Ag2CdGeS4 (Pna21): theory against experiment

Density. Calculations give 4.77 g/cm³ with r²SCANh, 4.84 g/cm³ with r²SCAN+rVV10, 4.71 g/cm³ with DFT-HSE06 and 4.76 g/cm³ with DFT-r2SCAN. Experiment gives 4.827 g/cm³ (orthorhombic, Pna2_1, X-ray density).

Band gap. Calculations give 1.32 eV with DFT-r2SCAN, 2.32 eV with DD-r²SCANH with spin-orbit coupling, 2.41 eV with an optimally tuned hybrid with spin-orbit coupling, 1.31 eV with r²SCAN+rVV10, 2.00 eV with r²SCANh and 2.01 eV with DFT-HSE06. Measurements give 2.32 eV (orthorhombic, Pna2_1).